Computed values

Crystal	Symmetry	Case	Theory	Remark	Result
TaVO5	P21/m	(010) surface, 9.3 Å film	vdW-DF-cx	-	ionisation energy 6.13 eV
In2CS	R3m	Hg_{In} center (3-fold site), 7.14% Hg doping	vdW-DF	doubtful	total spin moment per cell 0.000 Bohr magnetons; max. atomic spin moment m_s 0.000 Bohr magnetons
InGaPSb	P3m1	Pb_{In} center, substitution level 1/9	r2SCAN+D3(BJ)	-	electronic density of states near the Fermi level (within about 0.4 eV) 0.175 states/eV per atom
InAlO3	Cm	-	DFT (PBEsol)	-	V/N 11.4 A^3/atom